DFT results

When Cs2SiP2 [#72] is calculated with r2SCAN+rVV10, the valence-band separation Ev1 − Ev2 is 0.76 eV.

When FeSeS [#10] is calculated with r²SCAN, the valence-band separation Ev1 − Ev2 is 0.24 eV.